First-principles data

Calculations on CNTiV (P4/mmm) (+1% strain applied along the [001] axis) with r2SCAN meta-GGA yield a DOS within ~0.2 eV of E_F of 0.522 states/eV per atom and an average v_F of 5.034 10⁵ m/s.
With DFT (PBE), we obtain for Ge4Ni2PdRu (Pm) a DOS within ~0.2 eV of E_F of 0.357 states/eV per atom.
Calculations on GeIrPdSi (Pm) with DFT (PBE) yield a DOS within ~0.2 eV of E_F of 0.199 states/eV per atom.
Calculations on Ti2CN (R-3m) with rev-vdW-DF2 yield a DOS within ~0.2 eV of E_F of 0.332 states/eV per atom and an average v_F of 5.992 10⁵ m/s.
With r2SCAN meta-GGA, we obtain for an isolated sheet of MoReSe4 (uniaxial strain ε_yy = +1.6%, y in-plane and ⊥ shortest lattice vector) a DOS within ~0.2 eV of E_F of 0.470 states/eV per atom.
Calculations on Al6NbTi (C2/m) with DFT (PBEsol) yield a DOS within ~0.2 eV of E_F of 0.323 states/eV per atom.
With DFT (PBE), we obtain for MnFe4Co3 (Pm) (-1% uniaxial strain along [001]) a DOS within ~0.2 eV of E_F of 0.873 states/eV per atom, a spin polarisation of the electronic states near the Fermi level of 3.80 % and a largest single-site spin moment (m_max) of 2.576 μB.
With PBE+D3(BJ), we obtain for bismuth monoselenide (P63mc) a DOS within ~0.2 eV of E_F of 0.688 states/eV per atom and a relative energy vs. the P-3m1 polymorph of 322.0 meV/atom.